HSE12s run on tetragonal NpNi₂Ge₂ [I4/mmm, tetragonal] (remark: not the ground state) finished: electronic DOS in a window of about ±0.2 eV centered on the Fermi energy = 0.422 states/eV per atom, spin polarisation near the Fermi level = 8.14 %, largest local spin magnetic moment μ_spin = 3.155 μB
DFT (PBEsol) run on tetragonal Ta₂WGe₂ [P4/mbm, tetragonal], (001) in-plane biaxial strain of +3%, no out-of-plane cell relaxation finished: electronic DOS in a window of about ±0.2 eV centered on the Fermi energy = 0.610 states/eV per atom, strain energy = 41.71 meV/atom, mean in-plane stress σ∥ (positive = tensile) = 13.09 GPa